Simulation summary

1. Cs2AuSbI6 [#123]: PET-MAD-S 1.6 (machine-learned potential) Hill-averaged shear modulus G_H 9.64 GPa, Young's modulus (Voigt–Reuss–Hill average) 24.98 GPa, second-order elastic constant C11 50.18 GPa, second-order elastic constant C12 12.79 GPa, second-order elastic constant C13 12.38 GPa, second-order elastic constant C33 22.19 GPa
2. Pb2FeNbO6 [#123]: PBEsol (remark: doubtful) c 7.907 angstrom, longest O bond length in the first coordination shell 1.980 angstrom
3. Tb3Co6Sn5 [#71]: PBE formation energy per atom -0.35 eV/atom
4. Pd2Ge [#194], under 12 GPa: PBE cell volume per atom 14.3 Å³ per atom